Computed values

We ran r2SCAN on K diffusion by exchange with a vacancy in cubic PtAl2 (Fm-3m, cubic) (on the Al sublattice, in a pair with one Al vacancy) (remark: not checked against measurements; activation energies built on it missed their lab check) and found that its barrier to long-range 3D migration is 1.72 eV. We ran r2SCAN on an O atom (bonded to 1 In and 3 Ga; 3.65 Å from the defect) at interstitial H (charge -1; as a hydroxyl; nearest metals Ga at 2.6 Å, In at 2.7 Å, Ga at 2.8 Å, Ga at 2.9 Å and Ga at 3.2 Å) in amorphous In-Ga oxide (In:Ga = 1:5) (remark: not checked against measurements; a learned potential made the glass; metals trap two of the electrons, and in HSE06 such forms are almost never as stable as charge +1; includes a lasting rearrangement of the glass; without the cell's charged background, about 0.2 eV higher per unit of positive charge; with the core hole its sign may differ) and found that its O 1s binding energy shift in the initial-state approximation, relative to the O mean in the pristine film is 0.23 eV and its change in the atom's initial-state O 1s binding energy on introducing the defect is 0.43 eV. We ran HISS on Ti on Hf's site in HfSiO4 (I41/amd) (net spin 0 μB at charge 0 and 1 μB at charge -1) (remark: such values missed their lab check) and found that its emission linewidth at 0 K for electron capture by the 0 charge state is 0.62 eV and its luminescence band width at 0 K for capture of a hole by the defect with charge -1 is 0.59 eV. When Ti on In's site next to Zn on In's site in bixbyite In2O3 (Ia-3) (charge +1, spin 1/2, on the In site with 6 O at a mean 2.19 Å and the In site with 6 O at a mean 2.19 Å, about C1 symmetry, nucleus: In with 6 O at 2.12 to 2.26 Å, 2.26 Å from the atom with the most spin) is calculated with PBEsol on HSE06 geometries (remark: a lower, rearranged state exists; the isotropic part lacks core polarization), the isotropic hyperfine coupling constant a_iso for ¹¹⁵In is -56.8 MHz and the axial hyperfine parameter b for indium-115 (with A∥ = a + 2b) is -1.79 MHz. We ran DD-PBE0 on HSE06 geometries on Ga on Al's site next to Y on Al's site in wurtzite AlN (P63mc) (charge +1, spin 1/2, about C1 symmetry, nucleus: Y with 5 N at 2.14 to 2.85 Å, part of the defect, 2.2 Å from the atom with the most spin) (remark: the isotropic part lacks core polarization) and found that its isotropic hyperfine constant a of yttrium-89 is -16.5 MHz and its A_dip(⁸⁹Y) (A∥ = A_iso + 2A_dip) is -13.4 MHz. When an Al–Mg defect pair (Al_Ti–Mg_Ti) in tetragonal SrTiO3 (charge -1, atom: O with 1 O at 1.54 Å, 1 Al at 1.87 Å and 2 Sr at 2.45 to 2.46 Å, 1.9 Å from the defect) is calculated with PBEsol ΔSCF on r2SCAN geometries (remark: such values missed their lab check; less sure, as charge may have moved towards the hole), the O 1s core-level shift relative to the same site in the perfect crystal is 2.27 eV and the O 1s binding energy minus its site-averaged value in the defect-free lattice is 2.28 eV. When a Zn atom (bonded to 4 O; 3.53 Å from the defect) at an O vacancy (charge 0; the missing O was bonded to 2 Ga and 2 Zn; nearest metals Ga at 1.5 Å, Zn at 1.5 Å, Ga at 1.9 Å, Zn at 2.9 Å and Ga at 3.5 Å) in a-GaZnO (Ga:Zn = 1:2) is calculated with LAK on r2SCAN geometries (remark: such values missed their lab check; a learned potential made the glass), the ⁶⁷Zn quadrupole coupling C_Q (eQV_zz/h) is 36.4 MHz. We ran r2SCAN on Mo substituting for Si at the coincidence interface of C54 TiSi2(001) with Si-terminated 3C-SiC(111) (substituting on the most compressed Si site, one solute atom per 0.59 nm², matched at 3:7 surface cells, rotated by 10.7°, SiC strained by 1.6% and 1%, with a the shortest axis and c the longest) (remark: not checked against measurements; an idealized interface, with no sites tried inside the SiC) and found that its impurity segregation energy with respect to a substitutional lattice site in bulk TiSi2 (negative if bound) is -1.86 eV. We ran r2SCAN+rVV10//rev-vdW-DF2 on AlH(CH3)Cl* → AlHCl* + CH3* on Al-terminated Ni2Al3(10-11) (remark: this method puts whole depositions too far uphill) and found that its reaction energy E_rxn, non-interacting separate adsorbates is 0.07 eV. We ran DD-r2SCAN on a Co atom occupying a Ti lattice site (Co_Ti) in anatase TiO2 (net magnetization 1 μB (q = 0), 2 μB (q = -1), metastable geometry for q = -1) (remark: the same atoms are lower as another defect; a lower electronic state was found; such barriers missed their lab check, and real ones can be far lower) and found that its classical electron trapping barrier from configuration-coordinate potential energy curves, defect charge 0 before capture is 0.48 eV and its Marcus activation energy for electron capture by the defect in charge state 0 is 0.53 eV. When a Nb–S defect pair (Nb_Hf–S_O) in monoclinic HfO2 (charge -1, spin 1, on the O site with 3 Hf at a mean 2.08 Å, about C1 symmetry, nucleus: Nb with 6 O at 2.16 to 2.25 Å and 1 S at 2.34 Å, part of the defect and with the most spin) is calculated with PBEsol on HSE06 geometries (remark: not checked against measurements), the ⁹³Nb quadrupole coupling constant e²Qq/h is 65.7 MHz. We ran DD-PBE0 on HSE06 geometries on La on Zr's site next to a vacancy of O in ZrSiO4 (I41/amd) (charge -2, spin 1/2, about Cs symmetry, nucleus: O with 1 Si at 1.60 Å, 1 Zr at 2.15 Å and 1 La at 2.39 Å, 2.15 Å from the atom with the most spin) and found that its a_iso(¹⁷O) is 6.60 MHz, its anisotropic part b of the ¹⁷O hyperfine interaction (A∥ = a_iso + 2b) is -1.75 MHz, its electric quadrupole interaction constant eQV_zz/h of O-17 is -3.55 MHz and its atomic spin population (Voronoi partitioning) is 0.047 electrons. When the initial complex of HfH3Cl with BH3 on the gas-phase ligand-exchange pathway to HfH4 + BH2Cl (multiplicity: singlet) is calculated with ωB97M-V//ωB97X-D3(BJ) (remark: not checked against measurements), the enthalpy relative to the separated reactants at 298 K is -233.7 kJ mol⁻¹. We ran r2SCAN+rVV10 on the reaction Al-O + H2 → Al-H + H-O of one molecule with one Al-O bond in amorphous HfAl2O5 (at one 1.8 Å bond picked for a low transition state, with the attacked Al bonded to 4 O, and the leaving O to 3 Al at angles of 120° and 131° to the bond, with the molecule beside it, before it reacts) (remark: a learned potential made the glass; other bonds change too) and found that its atoms-in-molecules (AIM) charge on the Al undergoing attack is 2.48 e, its Bader charge of the leaving oxygen is -1.66 e, its Bader charge of the molecule-derived attacking H is -0.17 e and its QTAIM charge of the transferred H atom is 0.14 e. We ran HSE06 on near-interface Ga_Si in an a-SiO2/a-InGaZnO4 stack (site in the amorphous SiO2 film, 0.3 Å off interface 2, CN = 4 (O)) (remark: one site in one model; involves a charge at which the stack's own anions bond to each other; this method missed its lab check) and found that its U_eff (q = 0) is 0.36 eV. We ran r2SCAN on Zn solute in orthorhombic RhSi (Pnma, orthorhombic) (Δμi ≤ 0 and vacancy E_f ≥ 0 as the only bounds on the rich limits, no limits from other compounds) (remark: not checked against measurements) and found that its equilibrium interstitial diffusion activation energy Q in the Rh-rich limit, measured from its lowest-energy site is 3.07 eV and its equilibrium interstitial diffusion activation energy Q in the Si-rich limit, measured from its lowest-energy site is 2.42 eV. We ran DD-PBE0 on HSE06 geometries on an As–vacancy defect pair (As_Ge–v_Ge) in Ge-I (at the measured lattice, charge -2, spin 1/2, about Cs symmetry, nucleus: As with 3 Ge at 2.47 to 2.48 Å, part of the defect, 3.52 Å from the atom with the most spin) (remark: probably depends on the cell's size; sensitive to the k-mesh) and found that its ⁷⁵As NQCC is -79.9 MHz and its atomic spin population (Voronoi partitioning) is 0.006 electrons. When non-polar orthorhombic (Pbcn) HfO2 with N on 3.12% of the anion sites and F on 3.12% of the anion sites (Hf32O60N2F2 supercell, zero stress) is calculated with r2SCAN+rVV10 (remark: not checked against measurements), the total energy relative to the ferroelectric orthorhombic phase (Pca21) is 87.3 meV per formula unit. We ran r2SCAN with a full core hole on an O atom (neighbours Ga at 1.93 Å (which has 5 O), In at 2.11 Å (6 O), In at 2.27 Å (6 O)) in a-In–Ga–Zn–O with cation ratio In:Ga:Zn = 1:4:1 (pristine structure from quench run 2, 1 eV line broadening, absolute energy scale set by the measured peak of ZnO) (remark: such values missed their lab check; a learned potential made the glass) and found that its X-ray absorption onset E_onset at the O K edge (0.25 Mb criterion) is 531.22 eV, its centre of gravity of the oxygen K-edge X-ray absorption spectrum over 528–548 eV is 538.51 eV, its position of the 1st of 5 absorption peaks at the O K edge is 532.8 eV, its O K-edge absorption peak energy (2nd of 5 peaks) is 534.1 eV, its O K-edge absorption peak energy (3rd of 5 peaks) is 538.7 eV and its O K-edge XAS peak position (4th of 5 peaks) is 543.1 eV. We ran HSE06 on r2SCAN geometries on a Zn atom (bonded to 3 O and 1 H; to 4 O without the defect; 1.89 Å from the defect) at an O vacancy holding one H (charge +1; as H on metal; the missing O was bonded to 1 In, 1 Ga and 2 Zn; nearest metals Ga at 1.8 Å, Zn at 2.2 Å, In at 2.5 Å, Zn at 2.9 Å and Ga at 3.2 Å) in a-In–Ga–Zn–O with cation ratio In:Ga:Zn = 1:1:2 (remark: such values missed their lab check; a learned potential made the glass) and found that its ⁶⁷Zn quadrupole coupling C_Q (eQV_zz/h) is 32.0 MHz. We ran HSE06 on an Al–N defect pair (Al_Zr–N_O) in ordered Hf0.5Zr0.5O2 (Pc, monoclinic) (polar orthorhombic phase, Hf and Zr in alternate (001) planes, charge +1, spin 1/2, on the O site with 1 Hf and 2 Zr at a mean 2.11 Å, about C1 symmetry, nucleus: Hf with 7 O at 2.05 to 2.27 Å, 3.06 Å from the atom with the most spin) (remark: the isotropic part lacks core polarization) and found that its isotropic hyperfine coupling constant of ¹⁷⁷Hf is 27.7 MHz and its ¹⁷⁷Hf anisotropic hyperfine parameter b (A∥ = a + 2b) is 2.27 MHz. When an ordered monolayer of the carboxylic acid C12H24O3 (R-COOH → RCOO* + H*, R = 11-hydroxyundecyl, H* on a surface anion) on bare (111)-oriented Cu2O surface is calculated with BEEF-vdW on rev-vdW-DF2 geometries (remark: not checked against measurements; a non-stoichiometric surface may be more stable; a small difference, which magnifies errors; at one density or more, not every molecule is bonded to the surface; at one density or more, protons moved, so the layer isn't quite the equation's product; at one density or more, includes a rearrangement of the surface), the energy change per molecule added on taking the packing density from 3.23 to 4.84 per nm² (negative if energy is released) is -1.1 eV. We ran RPBE on r2SCAN geometries on the recoil ejection of O from the surface of initially clean Al(110) with 8.9 O atoms added per nm² (PKA: outermost O with 2 O–Al bonds to the surface, direction: outward normal, cell: 0.90 nm², temperature: 0 K) (remark: the same calculation in r2SCAN missed its lab check on differences between elements' cohesive energies) and found that its ΔE for removal of neutral O to infinity (all atoms frozen) is 8.05 eV. When an O atom (bonded to 3 In; 3.26 Å from the defect) at interstitial H (charge -1; as a hydroxyl; nearest metals In at 2.5 Å, In at 2.6 Å, In at 2.8 Å, In at 3.0 Å and In at 3.3 Å) in a-InGaO (In:Ga = 3:1) is calculated with r2SCAN (remark: such values missed their lab check; a learned potential made the glass; it may ionize in a larger cell; metals trap two of the electrons, and in HSE06 such forms are almost never as stable as charge +1), the C_Q(¹⁷O) is 3.59 MHz and the ηQ is 0.65. We ran r2SCAN ΔSCF on HSE06 geometries on an In atom (bonded to 5 O at 2.02 to 2.20 Å; 2.9 Å from the defect's centre; 1.1 Å into the amorphous In3GaZn2O8 from the interface) at interstitial O (charge 0; 1.0 Å into the amorphous HfO2 from the interface) in a stack of amorphous In3GaZn2O8 capped with amorphous HfO2 (remark: atoms' shifts narrowly missed their lab check; one small model of the interface) and found that its ΔBE (In 3d, same atom, with defect minus without) is -0.04 eV. When the gas-phase fragmentation of PCl2(NiPr2)⁺ to neutral PCl2 and a rearranged NiPr2⁺ ion is calculated with ωB97M-V//ωB97X-D3(BJ) (remark: not checked against measurements; the ion is at best metastable), the 0 K dissociation energy is -0.68 eV. We ran optB88-vdW//rev-vdW-DF2 on cleavage of CH4* into CH3* and H* on CoSi(100) with Co/Si termination and 6.8 preadsorbed CH3 per nm² (surface cell area 1.17 nm²) (remark: the same calculation in rev-vdW-DF2 missed its lab check on clean surfaces' barriers; the layer rearranges into a higher form than its reference, and a lower one may exist) and found that its Ea of the reverse step, with the products adsorbed apart as the reference is 0.22 eV. We ran r2SCAN on Nb-doped Rh Σ5 (310)[001] symmetric tilt grain boundary (fcc) (Γ = 1/0.91 atoms/nm²) (remark: this method missed its lab check) and found that its solute segregation energy to the lowest-energy site from a substitutional site in bulk Rh (negative if bound) is -0.23 eV. When [Co(C2HO4)(H2O)5]²⁺(aq) (octahedral, singlet, ligand bound by 1 carboxyl O, protonated at carboxyl O; ligand, in any protonation state: oxalate) is calculated with B3LYP-D4/C-PCM with no outer waters, the Co–O(carboxyl) bond length is 1.883 angstrom, the shortest cobalt–water bond length is 1.906 angstrom and the d_max(Co–OH2) is 1.936 angstrom. When the band of the bend of OH bonded to two Al and Ru (the higher in wavenumber of 2 such; one mode per cell) at the reacting site after the step Ru(dmbd)(CO)3 → Ru(dmbd)(CO)2* + CO (dmbd = 2,3-dimethylbutadiene) on hydroxylated alpha-Al2O3 (0001) carrying 15.3 × 10¹⁴ bridging OH/cm² (cell area 1.4 nm²) is calculated with r2SCAN+rVV10 (remark: not checked against measurements; the product may have lower forms), the IR intensity per cell with the field normal to the surface is 45 km/mol. We ran PBEsol on a single antimony atom on the (0001) face of magnesium (remark: the same calculation in r2SCAN+rVV10 missed its lab check on barriers) and found that its ΔE_hop, easy direction is 0.122 eV. When the reaction Ti(N(CH3)2)2Cl2* → Ti(N(CH3)2)Cl2* + N(CH3)2* on Si-terminated C54-TiSi2(111) precovered with 8.8 Cl per nm² (surface cell area 1.36 nm²) is calculated with RPBE//rev-vdW-DF2 (remark: the surface itself rearranges; counts from the reactant's rearranged layer; the top may be too high, as its layer is in a higher form than the reactant's; the search may have missed a lower arrangement of the layer; may include a further rebuilding of the surface; DFT didn't follow the whole path), the TS energy vs. gas-phase reactant is 6.87 eV.